DFT results

FrYbTe₂ [R-3m] / r2SCAN+rVV10 / Te 5p-band center vs. EF (occupied states): -1.40 eV
Ag2GaS3 [Cc] / r²SCAN / S 3p-band center vs. EF (occupied states): -2.97 eV
La₂BC₂ [I4/mmm] / r²SCAN / C 2p-band center vs. EF (occupied states): -2.93 eV
Ba2GaBiAs [P21/m] / r2SCAN+rVV10 / As 4p-band center vs. EF (occupied states): -2.11 eV
Ba₃In₂Sb₄ [C2/m] / r2SCAN+rVV10 / Sb 5s-band center vs. EF (occupied states): -8.82 eV / n(Sb 5p) per atom summed over filled states: 4.2 / Sb 5p-band center vs. EF (occupied states): -1.94 eV
Y3GeSe2 [Immm] / r²SCAN / Se 4p-band center vs. EF (occupied states): -4.83 eV
ScNiBC [P4/nmm] / r²SCAN / C 2p-band center vs. EF (occupied states): -2.99 eV
Th₂B₂C₃ [Pnnm] / r²SCAN / C 2p-band center vs. EF (occupied states): -3.29 eV